Simulation summary

gadolinium oxide chloride (GdOCl) (space group P4/nmm), (001) surface, Cl-terminated, with Gd beneath by r2SCAN → outward displacement of the outermost Cl atoms relative to the slab centre 0.09 angstrom